Simulation summary

In the lab, SiO2 (P42/mnm) shows a formation enthalpy of -874.4 kJ/mol (stishovite, 298 K).
Q: What does PBEsol give for rutile-type SiO2 (remark: doubtful: it includes the strain energy of another functional's geometry)?
A: The formation energy is -2.72 eV/atom.

Task: estimate the WC result for monoclinic Ni3Ag3Sn2 (space group Pm).
Answer: formation energy 0.04 eV/atom

Q: What does PBEsol give for trigonal Ga3P2As (space group P3m1)?
A: The formation energy is -0.37 eV/atom.

Q: What does PBE give for C5Si11 (space group Pm)?
A: The formation energy is 0.50 eV/atom.

Experimentally, AlN (P63mc) has a formation enthalpy of -76.47 kcal/mol (single crystal, 298.15 K, direct nitridation calorimetry).
Q: What does PET-MAD-S 1.6 (machine-learned potential) give for AlN?
A: The formation energy is -1.65 eV/atom.

Task: estimate the PBE result for hexagonal ScMn6Sn6 (space group P6/mmm).
Answer: formation energy -0.11 eV/atom

Task: estimate the PET-OMat-S (machine-learned potential) result for GaSiGe2 (space group P2).
Answer: formation energy 0.25 eV/atom

Task: estimate the r2SCAN result for orthorhombic TaTiO4 (space group Cmmm).
Answer: formation energy -3.15 eV/atom

Task: estimate the PBEsol result for hexagonal Ir2GaSn (space group P-6m2).
Answer: formation energy -0.18 eV/atom

Q: What does PBE give for PtRhNiAl3 (space group P3m1) (remark: doubtful: it includes the strain energy of another functional's geometry)?
A: The formation energy is -0.85 eV/atom.

Task: estimate the PET-MAD-S 1.6 (machine-learned potential) result for hexagonal NbMoSe2S2 (space group P-6m2) (remark: doubtful: it includes the strain energy of another functional's geometry).
Answer: formation energy -0.93 eV/atom

Task: estimate the LDA result for tetragonal Cu2Mn2AsSb (space group P4mm) (remark: not the ground state; doubtful: it includes the strain energy of another functional's geometry).
Answer: formation energy 0.13 eV/atom

Q: What does rVV10 give for tetragonal Sr2Co2O5 (space group P4/mmm) (remark: doubtful: it includes the strain energy of another functional's geometry)?
A: The formation energy is -2.05 eV/atom.

Q: What does rVV10 give for orthorhombic W2Nb3 (space group Fmmm) (remark: doubtful: it includes the strain energy of another functional's geometry)?
A: The formation energy is -0.01 eV/atom.

Q: What does LDA give for Bi2Sb4SeTe8 (space group Cm) (remark: doubtful: it includes the strain energy of another functional's geometry)?
A: The formation energy is -0.14 eV/atom.

Q: What does MACE-MPA-0 (machine-learned potential) give for GaB2P3 (space group P3m1)?
A: The formation energy is -0.19 eV/atom.

Task: estimate the PBE result for trigonal NbZrTiO6 (space group P3m1).
Answer: formation energy -2.84 eV/atom

Q: What does LAK give for trigonal LaScO3 (space group P3m1) (remark: doubtful: it includes the strain energy of another functional's geometry)?
A: The formation energy is -3.67 eV/atom.

Task: estimate the PET-OMat-S (machine-learned potential) result for monoclinic Ag3In4Bi (space group Pm).
Answer: formation energy 0.01 eV/atom

Task: estimate the SevenNet-l3i5 (machine-learned potential) result for orthorhombic GaB5N4Sb2 (space group Amm2) (remark: doubtful: it includes the strain energy of another functional's geometry).
Answer: formation energy 0.03 eV/atom

Q: What does PBE give for BaCaHf2O6 (space group I-42m) (remark: doubtful: it includes the strain energy of another functional's geometry)?
A: The formation energy is -3.26 eV/atom.

Q: What does MACE-MPA-0 (machine-learned potential) give for SbB3N4 (space group Pmm2) (remark: doubtful: it includes the strain energy of another functional's geometry)?
A: The formation energy is -0.12 eV/atom.

Task: estimate the AM05 result for cubic CsBaI3 (space group Pm-3m).
Answer: formation energy -1.96 eV/atom

Task: estimate the MACE-MPA-0 (machine-learned potential) result for orthorhombic PdSe2 (space group Pbca) (remark: doubtful: it includes the strain energy of another functional's geometry).
Answer: formation energy -0.28 eV/atom